{"formula": "amorphous Al2O3 with 7.2 OH per nm²", "case": "reaction BCl3 → BCl2* + Cl*, 1.11 nm² cell", "xc": "r²SCAN+rVV10", "remark": "one patch of a glass that a learned potential made; other bonds change too; the slab has a lower form", "B–O bond length of the newly formed bond in the product [angstrom]": 1.30, "Cl–Al bond length of the newly formed bond in the product [angstrom]": 2.42}